Computed values

Calculations on a Bi_In center in bixbyite In2O3 (charge +1, spin 1/2, on the In site with 6 O at a mean 2.19 Å, about C2 symmetry, nucleus: In with 6 O at 2.11 to 2.26 Å, 3.44 Å from the atom with the most spin, mean of 2 alike) with r2SCAN on HSE06 geometries (remark: the isotropic part lacks core polarization) yield an isotropic ¹¹⁵In hyperfine coupling a of -10.6 MHz and an axial ¹¹⁵In hyperfine coupling b (A∥ = a + 2b) of -0.47 MHz.